rev-vdW-DF2 gives the reaction step from MoO2I2* and AlH3* to AlH3I* and MoO2I* on the Mo(110) facet (remark: this method puts whole depositions too far uphill; a bond is so stretched that an adsorbate may be little more than its pieces) a reaction energy E_rxn, non-interacting separate adsorbates of 0.39 eV.
rev-vdW-DF2 gives the reaction HCN* → CH* + N* on Ru(0001) precovered with 9.8 CH per nm² (1.02 nm² cell) (remark: this method missed its lab check on clean surfaces' barriers; any barrier to entering the layer is left out) a transition-state energy referenced to the vapour-phase reactant of -0.61 eV.
r2SCAN+rVV10 gives an isolated slab with 6 metal-atom layers built from bulk ferroelectric Pca21 HfO2 in the (100) orientation (c-axis polarization, 3 H2O added to each side of the slab, in-plane cell area 25 Å²) (remark: not checked against measurements; some molecules are loosely bound and turn easily; sensitive to the arrangement of H) a mean Bader charge of H2O bound to no cations (at the face with the lower vacuum level) of -0.02 e.
r2SCAN+rVV10 gives the reaction Al(OCH3)2* + F* → Al vacancy + AlF(OCH3)2(g) at a top Al atom (originally bonded to 3 F and 3 O) on α-Al2O3(0001) slab with a fluorinated surface holding 10.2 F per nm² (on a reconstructed surface, cell area 1.37 nm²) (remark: not checked against measurements; the starting site has a lower form; the surface has many rebuilt forms, and lower ones may exist) an energy to desorb the etch product of 6.44 eV.
ωB97M-V/C-PCM//B3LYP-D4 predicts that Ge-Si bond breaking by H2O in the water-solvated GeHF2-SiH3 cluster model of SiGe (in neat water with 3 additional explicit waters, associative route) (remark: this method missed its lab check) has a ΔGRC relative to isolated reactants (T = 25 °C) of 13.6 kJ mol⁻¹, a ΔG‡(TS1) vs. separated reactants (Ge–O formation + H transfer, 25 °C) of 65.8 kJ mol⁻¹, a Gibbs free energy change for forming the intermediate adduct from the separated reactants at 25 °C of 39.8 kJ mol⁻¹, a Gibbs free energy of TS2 (Ge–Si bond cleavage with H transfer) relative to the separated reactants at 25 °C of 177.3 kJ mol⁻¹ and a relative Gibbs energy of the post-reaction complex (25 °C, separated reactants as zero) of -1.1 kJ mol⁻¹.
ωB97M-V//ωB97X-D3(BJ) gives the gas-phase dissociative ionization e⁻ + OsH2 → OsH + H⁺ + 2 e⁻ (remark: not checked against measurements) a thermodynamic threshold energy at 0 K of 16.17 eV.
scalar-relativistic r2SCAN gives a pair of neutral Ag and Te atoms in vacuum (lowest state found, φ defined by V(r) = (Z_1Z_2e²/4πε_0r)φ(r)) (remark: not checked against measurements) an interatomic screening function at 1.4 Å separation of 0.00182, an interatomic screening function at 1.5 Å separation of 0.00123, an interatomic screening function at 1.6 Å separation of 0.000817, an interatomic screening function at 1.8 Å separation of 0.000308, an interatomic screening function at 2 Å separation of 4.91e-05 and an interatomic screening function at 2.2 Å separation of -7.95e-05.
r2SCAN+rVV10 gives rutile TiO2 with 2 Al for Ti and 1 O vacancy in 16 formula units (lowest arrangement found, (110) film clamped to the lattice of MoO2, space group C2, the ideal rutile cell's axes a ≤ b) (remark: not checked against measurements; the rutile cell can't hold a distortion that may lower it; functionals disagree on whether it's polar; for one orientation of the dopants; undoped rutile TiO2 comes out much too soft; includes local shifts around the defects) an average polar displacement of Ti along a of 0.035 Å, a mean Ti polar displacement ⟨ub⟩ of 0.035 Å, an average c-axis polar displacement of titanium atoms of 0.000 Å and an ionic contribution to the polarization based on formal charges of 7.1 μC/cm2.
HISS gives N_O in amorphous In-Ga-Zn-O (In:Ga:Zn = 5:1:6) (O site with Zn–O bonds of 1.97 and 2.33 Å and In–O bonds of 2.05 and 2.12 Å before substitution) (remark: a learned potential made the glass; not checked against measurements, and a related check on crystals missed; one site in one model) a trap depth Ec − Et (-/+) of 1.09 eV and a trap level Et − Ev (-/+) of 1.94 eV.
r2SCAN-D4//ωB97X-D3(BJ) predicts that the gas-phase dissociative electron attachment e⁻ + NiCpH → NiH + Cp⁻ (remark: not checked against measurements) has a thermodynamic threshold energy at 0 K of 1.40 eV.
r2SCAN with HSE06 band edges gives an As-on-Ba substitution in rhombohedral barium metatitanate a ZPL (e⁻ capture at q = +3) of 3.50 eV, a dFC (electron capture, initial charge state +3) of 1.27 eV, a ⟨ħω⟩ (e⁻ capture, initial q = +3) of 60 meV, a Huang–Rhys factor (lower bound) for electron capture in the +3 charge state of 21.2, a classical electron capture barrier ΔEb (initial charge +3) of 0.98 eV and a photoluminescence linewidth at room temperature for recombination of a conduction-band electron with the defect in charge state +3 of 0.72 eV.
r²SCAN predicts that lithium metatantalate (LiTaO3) (space group R3c) (LiNbO3-type, equibiaxial tensile strain in the (10-10) plane, relaxed along the plane normal) (remark: past the first instability in r2SCAN) has a mean in-plane true stress σ∥ (biaxial ε = 6%) of 12.8 GPa, a mean in-plane true stress σ∥ (biaxial ε = 8%) of 13.4 GPa, a mean in-plane true stress σ∥ (biaxial ε = 9%) of 13.2 GPa and a mean in-plane true stress σ∥ (biaxial ε = 10%) of 12.3 GPa.